First-principles data

Formula; Symmetry; Functional; Result
Mn2HfTaO8; Cmmm; r²SCAN+U; sizes of spin moments (with spin-orbit coupling, Mn) 3.07 μB
MnTeO4; P2/c; r²SCAN+U; sizes of spin moments (with spin-orbit coupling, Mn) 4.17 μB
Tl2CuNiF6; P4/mmm; r²SCAN+U; "sizes of spin moments (with spin-orbit coupling, Cu) 0.81 μB; sizes of spin moments (with spin-orbit coupling, Ni) 1.74 μB"
ScHfIn2; Cmmm; r2SCAN; "sizes of spin moments (with spin-orbit coupling, Sc) 0.47 μB; sizes of spin moments (with spin-orbit coupling, Hf) 0.16 μB"
AgPu2F8; C2/m; r2SCAN; "sizes of spin moments (with spin-orbit coupling, Pu) 3.82 μB; net spin moment (with spin-orbit coupling) 8.68 μB per formula unit"
K2Li2NpSe4; C2/m; r²SCAN+rVV10; sizes of spin moments (with spin-orbit coupling, Np) 2.88 μB
La6CoBi2; Amm2; r²SCAN+rVV10; "sizes of spin moments (with spin-orbit coupling, Co) 1.15 μB; net spin moment (with spin-orbit coupling) 1.37 μB per formula unit"
Ti2CrCoIr2Ga2; P-4m2; r2SCAN; "sizes of spin moments (with spin-orbit coupling, Cr) 2.70 μB; sizes of spin moments (with spin-orbit coupling, Co) 1.60 μB; net spin moment (with spin-orbit coupling) 0.99 μB per formula unit"